| Formula | Space group | Case | Functional | Remark | Result |
|---|---|---|---|---|---|
| TiIrCoSi | F-43m | - | DFT-HSE06 | not the ground state | calculated widest gap near the Fermi level 0.993 eV; calculated gap between filled and empty levels 0.993 eV; largest spin moment on one atom 1.800 μB |
| Ti₂TaNbC₄ | Pmmm | - | DFT-r2SCAN | - | lattice constant a 3.118 Å; lattice constant b 4.399 Å; lattice constant c 6.239 Å |
| K₃TiTa₂O₉ | P-3m1 | neutral oxygen-site vacancy (V_{O}) (next to 2 Ta), 30-atom cell, from the pure elements | DFT-PBEsol | - | formation energy 0.55 eV |
| SrIr₂Si₂ | I4/mmm | neutral silicon-site vacancy (V_{Si}), 45-atom cell, from the pure elements | DFT-PBEsol | - | formation energy 3.61 eV |
| SrFe₂PAs | I4mm | tin substituting for arsenic (Sn_{As}), 1 in 5 | DFT-r2SCAN | - | substitution energy 1.97 eV |
| Zn3PBrI2 | Pm | Ge substituting for P, 1 in 4 | DFT-HSE06 | - | calculated widest gap near the Fermi level 1.068 eV; calculated gap between filled and empty levels 0.601 eV; net spin moment of the cell 1 μB; largest spin moment on one atom 0.231 μB |
| La₈PdSn₂ | - | slab model of the (001) surface, about 13 Å thick (on the ordered crystal's own axes), with Lu for the outermost La | vdW-DF-cx | - | work function 2.69 eV |
| (100) BaAl₂S₄ surface | I422 | 11.5 Å film | DFT-PBEsol | - | ionization energy 6.16 eV |